Formula & Case & Theory & Remark & Ge 2p core-electron binding energy shift (ΔCEBE) relative to the pristine lattice [eV] \\
\hline
diamond-cubic Ge & defect pair of a substitutional gallium dopant and interstitial hydrogen (Ga$_\text{Ge}$–H$_\text{i}$), at the measured lattice, charge 0, atom: Ge with 1 Ga at 2.40 Å and 3 Ge at 2.44 Å, 2.4 Å from the defect & PBEsol ΔSCF on r2SCAN geometries & such values missed their lab check; one k-point can split like atoms by about 0.3 eV & -0.22 \\